[r2SCAN meta-GGA] K3B6O10Br (R3m): root-mean-square displacement of K along one axis at 0 K = 0.060 Å, root-mean-square displacement of B along one axis at 0 K = 0.052 Å, root-mean-square displacement of O along one axis at 0 K = 0.057 Å, root-mean-square displacement of Br along one axis at 0 K = 0.055 Å
[r2SCAN meta-GGA] BaPr2Sc2O7 (P42/mnm): root-mean-square displacement of Ba along one axis at 0 K = 0.037 Å, root-mean-square displacement of Pr along one axis at 0 K = 0.032 Å, root-mean-square displacement of Sc along one axis at 0 K = 0.039 Å, root-mean-square displacement of O along one axis at 0 K = 0.059 Å
[r²SCAN+rVV10] Ba3SiS5 (Pnma): root-mean-square displacement of Ba along one axis at 0 K = 0.041 Å, root-mean-square displacement of Si along one axis at 0 K = 0.047 Å, root-mean-square displacement of S along one axis at 0 K = 0.057 Å
[r2SCAN meta-GGA] cubic RuTe2 (Pa-3): root-mean-square displacement of Ru along one axis at 0 K = 0.031 Å, root-mean-square displacement of Te along one axis at 0 K = 0.031 Å
[r2SCAN meta-GGA] monoclinic HgWO4 (C2/c): root-mean-square displacement of Hg along one axis at 0 K = 0.035 Å, root-mean-square displacement of W along one axis at 0 K = 0.030 Å, root-mean-square displacement of O along one axis at 0 K = 0.060 Å
[r²SCAN+U] SrCr2SnO6 (R3): root-mean-square displacement of Sr along one axis at 0 K = 0.039 Å, root-mean-square displacement of Cr along one axis at 0 K = 0.035 Å, root-mean-square displacement of Sn along one axis at 0 K = 0.030 Å, root-mean-square displacement of O along one axis at 0 K = 0.053 Å
[r2SCAN meta-GGA] cubic Laves phase EuPt2: root-mean-square displacement of Eu along one axis at 0 K = 0.036 Å, root-mean-square displacement of Pt along one axis at 0 K = 0.031 Å
[r²SCAN+rVV10] monoclinic Na2Ca3Br8 (C2/m): root-mean-square displacement of Na along one axis at 0 K = 0.080 Å, root-mean-square displacement of Ca along one axis at 0 K = 0.058 Å, root-mean-square displacement of Br along one axis at 0 K = 0.056 Å